{"formula": "adsorbed nickel cluster of 4 atoms on single-layer MoSe2", "xc": "r2SCAN+rVV10", "remark": "this method missed its lab check; reactions weren't searched for, so a lower one may exist", "energy of a surface-bond-breaking form relative to the ground-state intact form [eV]": -1.92}
{"formula": "6-atom Ir cluster on CH3-covered Si(111) with full coverage of one CH3 on each top-layer Si atom", "xc": "r2SCAN+rVV10", "remark": "this method missed its lab check; reactions weren't searched for, so a lower one may exist", "energy of a surface-bond-breaking form relative to the ground-state intact form [eV]": -3.36}
{"formula": "2-atom Rh nucleus on low-cristobalite SiO2(101) covered with 4.9 Si-CH3 moieties per nm²", "xc": "r2SCAN+rVV10", "remark": "this method missed its lab check; reactions weren't searched for, so a lower one may exist", "energy of a surface-bond-breaking form relative to the ground-state intact form [eV]": -1.88}
{"formula": "2-atom Pt cluster on the TiN(111) surface terminated with a monolayer of O substituting for the next N layer", "xc": "r2SCAN+rVV10", "remark": "an idealized termination; this method missed its lab check; reactions weren't searched for, so a lower one may exist", "energy of a surface-bond-breaking form relative to the ground-state intact form [eV]": -2.30}
{"formula": "a 4-atom Ti cluster on monolayer MoS2", "xc": "r2SCAN+rVV10", "remark": "this method missed its lab check; reactions weren't searched for, so a lower one may exist", "energy of a surface-bond-breaking form relative to the ground-state intact form [eV]": -4.01}
{"formula": "Mo_6 cluster on Ru(0001) with a 1/4 ML (2×2) O overlayer in hcp hollow sites", "xc": "r2SCAN+rVV10", "remark": "the slab's magnetism may be an artefact; this method missed its lab check; reactions weren't searched for, so a lower one may exist", "energy of a surface-bond-breaking form relative to the ground-state intact form [eV]": -8.63}
{"formula": "Pt_2 on bare wz-ZnO(10-10)", "xc": "r2SCAN+rVV10", "remark": "this method missed its lab check; reactions weren't searched for, so a lower one may exist", "energy of a surface-bond-breaking form relative to the ground-state intact form [eV]": 0.02}